{"formula": "zinc-blende GaAs", "sg": "No. 216", "case": "(B_Ga–V_Ga) defect complex, charge -2, spin 1/2, about Cs symmetry, nucleus: As with 4 Ga at 2.45 to 2.48 Å, 3.97 Å from the atom with the most spin, mean of 2 alike", "xc": "r2SCAN on HSE06 geometries", "remark": "the isotropic part lacks core polarization; in a test radical the isotropic part was over 25% off the all-electron value", "isotropic hyperfine coupling to arsenic-75 [MHz]": 27.5, "⁷⁵As anisotropic hyperfine constant b (A∥ = a + 2b) [MHz]": 17.3}